First-principles data

When gaseous Ge(OH)(iPr-amd) (name: (N,N'-diisopropylacetamidinato)(hydroxo)germanium) is calculated with ωB97M-V//ωB97X-D3(BJ), the N 2p share of the orbital emptied by vertical ionization is 84 %, the C 2p share of the orbital emptied by vertical ionization is 8 % and the root-mean-square radius of the orbital emptied by vertical ionization is 1.9 Å.
We ran ωB97M-V//ωB97X-D3(BJ) on gaseous Pd(NH2)(hfac) (name: amido(hexafluoroacetylacetonato)palladium) and found that its N 2p share of the orbital emptied by vertical ionization is 58 %, its Pd 4d share of the orbital emptied by vertical ionization is 28 %, its O 2p share of the orbital emptied by vertical ionization is 5 %, its N 2s share of the orbital emptied by vertical ionization is 4 % and its root-mean-square radius of the orbital emptied by vertical ionization is 1.6 Å.
We ran ωB97M-V//ωB97X-D3(BJ) on gaseous Hf(NHMe)(NMe2)3 (name: tris(dimethylamido)(methylamido)hafnium) and found that its N 2p share of the orbital emptied by vertical ionization is 74 %, its H 1s share of the orbital emptied by vertical ionization is 18 % and its root-mean-square radius of the orbital emptied by vertical ionization is 2.1 Å.
We ran ωB97M-V//ωB97X-D3(BJ) on gaseous As(NEtMe)2(OH) (name: bis(ethylmethylamino)(hydroxy)arsine) and found that its N 2p share of the orbital emptied by vertical ionization is 63 %, its H 1s share of the orbital emptied by vertical ionization is 13 %, its As 4p share of the orbital emptied by vertical ionization is 11 %, its C 2p share of the orbital emptied by vertical ionization is 5 %, its As 4s share of the orbital emptied by vertical ionization is 4 % and its root-mean-square radius of the orbital emptied by vertical ionization is 1.9 Å.
When gaseous La(NH2)(NEtMe)2 (name: amidobis(ethylmethylamido)lanthanum) is calculated with ωB97M-V//ωB97X-D3(BJ), the N 2p share of the orbital emptied by vertical ionization is 73 %, the H 1s share of the orbital emptied by vertical ionization is 18 %, the La 5d share of the orbital emptied by vertical ionization is 5 % and the root-mean-square radius of the orbital emptied by vertical ionization is 1.8 Å.